{"compound": "Li2SrGeO4", "space_group": "No. 152", "method": "DFT (r2SCAN)", "volume [Å3/atom]": 11.9}
{"compound": "Nb2CoPt5", "space_group": "No. 38", "method": "DFT (r2SCAN)", "volume [Å3/atom]": 15.2}
{"compound": "Mn5Rh6Sb", "space_group": "Immm", "method": "DFT (r2SCAN)", "volume [Å3/atom]": 14.4}
{"compound": "Hf2Mn3Ir", "space_group": "No. 166", "method": "DFT (r2SCAN)", "volume [Å3/atom]": 15.9}